First-principles data

When the (010) surface of B4P2AsSb (Cm) (6.7 Å film) is calculated with DFT-HSE06, the calculated band gap is 1.24 eV.